r2SCAN molecular dynamics predicts that the recoil ejection of GeH2 from the surface of Si0.5Ge0.5(100)-(2×1), with one H on each dimer atom, then modified (added HCl: 2.4 per nm²) (kick along the outward normal to the group GeH2 as a whole, which has 2 Ge-Si bonds to the surface and whose Ge lies 3.18 Å below the highest atom, 1.22 nm² cell at 0 K, one trajectory after a recoil of 6.415 eV) has an out-of-plane translational kinetic energy of the GeH2 group at time 13.99 fs of 5.49 eV, an out-of-plane translational kinetic energy of the GeH2 group at time 27.19 fs of 4.01 eV, an out-of-plane translational kinetic energy of the GeH2 group at time 44.79 fs of 2.32 eV, an out-of-plane translational kinetic energy of the GeH2 group at time 71.19 fs of 0.78 eV, an out-of-plane translational kinetic energy of the GeH2 group at time 118.8 fs of 0.26 eV and an out-of-plane translational kinetic energy of the GeH2 group at time 176.91 fs of 0.25 eV.